DFT results

PBEsol gives Si replacing W (SiW) in tetragonal WO3 [P4/nmm] (substitution level 1/8) a total magnetic moment per cell of 1.989 μ_B and a largest on-site spin moment of 0.685 μ_B.
rVV10 predicts that a neutral Br vacancy (VBr) (site 1 of 2) in Br6 Ca1 In2 Pb1 [R3] (calculated in a cell of 30 atoms) has a total magnetic moment per cell of 1 μ_B and a largest on-site spin moment of 0.323 μ_B.
HSE06 gives neutral antisite Tl on the Cr sublattice (TlCr) in Ba1 Cr2 O8 Tl2 [R-3m] (calculated in a cell of 26 atoms) (remark: doubtful) a total magnetic moment per cell of 1 μ_B and a largest on-site spin moment of 0.251 μ_B.
HSE06 predicts that a neutral Ni vacancy in CaNi3O4 [Pm-3n] (32-atom cell) has a total magnetic moment per cell of 2 μ_B and a largest on-site spin moment of 0.293 μ_B.
PBEsol gives Si replacing N (SiN) in H3 N1 O6 Sr2 [P-62m] (16.7% Si substitution) a total magnetic moment per cell of 0.998 μ_B and a largest on-site spin moment of 0.032 μ_B.
LDA predicts that As replacing Li (AsLi) in lithium niobite (LiNbO2) (substitution level 1/8) has a total magnetic moment per cell of 2 μ_B and a largest on-site spin moment of 0.581 μ_B.
PBEsol+U predicts that Cu substituting for Zn in ZnSiO3 [Ibam] (1 in 8) has a total magnetic moment per cell of 1 μ_B and a largest on-site spin moment of 0.745 μ_B.
HISS predicts that P replacing Te (PTe) in CsCl-type NpTe (substitution level 1/16) has a total magnetic moment per cell of 76.25 μ_B and a largest on-site spin moment of 4.136 μ_B.
r2SCAN predicts that As replacing O (AsO) (site 1 of 5) in Ba1 Mg1 O7 Te2 [Ama2] (substitution level 1/28) has a total magnetic moment per cell of 1 μ_B and a largest on-site spin moment of 0.470 μ_B.
r2SCAN gives a neutral Th vacancy (VTh) in O6 Th1 Ti1 Zr1 [Cm] (calculated in a cell of 36 atoms) a total magnetic moment per cell of 4 μ_B and a largest on-site spin moment of 0.646 μ_B.
PBEsol predicts that As replacing S (AsS) (site 1 of 5) in Cd1 S5 Se1 Zn5 [Cm] (substitution level 1/15) (remark: doubtful: the moment doesn't fit the electron count, so bands are partly filled on this k-mesh) has a total magnetic moment per cell of 0.750 μ_B and a largest on-site spin moment of 0.206 μ_B.
r²SCAN+rVV10 predicts that I replacing Se (ISe) (site 3 of 4) in Mg1 S4 Se4 Zn7 [P3m1] (25% I substitution) has a total magnetic moment per cell of 0.959 μ_B and a largest on-site spin moment of 0.242 μ_B.
r²SCAN+D3(BJ)-ATM predicts that Se substituting for Br (site 1 of 4) in CsTlBr4 [P212121] (6.25% Se) (remark: doubtful) has a total magnetic moment per cell of 0.333 μ_B and a largest on-site spin moment of 0.178 μ_B.
r²SCAN+D3(BJ)-ATM gives Ba replacing Lu (Ba_Lu) in scheelite-type LuVO4 (substitution level 1/4) a total magnetic moment per cell of 1 μ_B and a largest on-site spin moment of 0.274 μ_B.
PBEsol predicts that Pt replacing Pd (PtPd) in Mn1 O4 Pd1 [P21/c] (substitution level 1/6) (remark: doubtful: it relaxed to a cell whose proportions differ from the given one's by over 8%) has a total magnetic moment per cell of 0.001 μ_B and a largest on-site spin moment of 2.274 μ_B.
r²SCAN+rVV10 predicts that Br substituting for I (site 2 of 4) in MoI3 [Pmmn] (1 in 24) has a total magnetic moment per cell of 0.000 μ_B and a largest on-site spin moment of 2.205 μ_B.
PBEsol predicts that a neutral Li vacancy (VLi) in Li4 Np1 O5 [I4/m] (calculated in a cell of 30 atoms) has a total magnetic moment per cell of 2 μ_B and a largest on-site spin moment of 0.678 μ_B.
r²SCAN+rVV10 predicts that a neutral Sr vacancy (6-fold site) in Sr4NiO6 [R-3c] (44-atom cell) has a total magnetic moment per cell of 2 μ_B and a largest on-site spin moment of 0.252 μ_B.
r²SCAN+D3(BJ)-ATM predicts that Mg replacing Zr (MgZr) in S3 Zr1 [P21/m] (substitution level 1/8) has a total magnetic moment per cell of 2 μ_B and a largest on-site spin moment of 0.282 μ_B.
OFR2 gives Ir replacing Ta (IrTa) in wolframite-type ScTaO4 (25% Ir substitution) a total magnetic moment per cell of 1.999 μ_B and a largest on-site spin moment of 1.046 μ_B.
r2SCAN predicts that Bi replacing Ti (BiTi) in Lu2 Mg1 O6 Ti1 [P21/c] (substitution level 1/4) has a total magnetic moment per cell of 1 μ_B and a largest on-site spin moment of 0.173 μ_B.
r2SCAN gives neutral antisite Pd on the Fe sublattice (PdFe) in a sheet of Fe1 O6 Pd2 (calculated in a cell of 36 atoms) a total magnetic moment per cell of 12 μ_B.
PBEsol predicts that Ga substituting for Ge in V4GeSe8 [F-43m] (1 in 4) (remark: doubtful) has a total magnetic moment per cell of 17.07 μ_B.
PBEsol+U gives S replacing O (SO) in C2 Mg1 Mn1 O6 [R-3] (substitution level 1/18) a total magnetic moment per cell of 15 μ_B and a largest on-site spin moment of 4.672 μ_B.